First-principles data

Crystal, System, Theory, Remark, net atomic charge on the attacked Nb (Bader) [e], Atoms-in-molecules (AIM) net charge of the leaving oxygen [e], Bader charge on the F atom of the molecule [e], QTAIM charge of the transferred H atom [e]
amorphous Nb2O5, "reaction Nb-O + HF → Nb-F + H-O of one molecule with one Nb-O bond, at one 1.9 Å bond picked as typical, with the attacked Nb bonded to 6 O, and the leaving O to 3 Nb at angles of 106° and 131° to the bond, at the transition state", r2SCAN+rVV10, a learned potential made the glass; the attacked bond doesn't fully break, 2.84, -1.28, -0.74, 0.67